DFT results

W_n (n = 3) on O-precovered Mo(110) (½ ML O in threefold hollows, 2×1 periodicity), lowest form found, including any reaction with the surface by r2SCAN+rVV10 (remark: it reacts with the surface, and a lower structure may well be missing) → r_min(W-W) within the cluster 2.91 Å, d_min(O_surf) 1.82 Å, sum of the Bader charges of the cluster atoms 3.03 e, net Hirshfeld spin moment of the cluster 0.0 Bohr magnetons, cluster–support adhesion energy, E_adh (gas-phase cluster fixed in the adsorbed geometry as reference, positive for binding) 17.78 eV